We ran DFT (r2SCAN) on Zn4CdS4Se (No. 8) and found that its cell volume per atom is 21.2 Å³ per atom.

We ran DFT-PBE on CoCu2 (No. 225) and found that its density of states within about 0.2 eV of the Fermi energy is 1.521 states/eV per atom, its spin polarisation near the Fermi level is -76.19 %, its VRH shear modulus G is 4.19 GPa, its aggregate Young's modulus Y (VRH) is 12.40 GPa, its elastic tensor component C11 is 106.7 GPa and its elastic tensor component C12 is 104.2 GPa.

When alpha-lithium gallium oxide (11-20) (4.4 Å slab) is calculated with HSE06@PBE, the IP is 6.81 eV.

We ran DFT-PBEsol on Si2Ge5C (No. 156) and found that its density of states within about 0.4 eV of the Fermi energy is 0.117 states/eV per atom.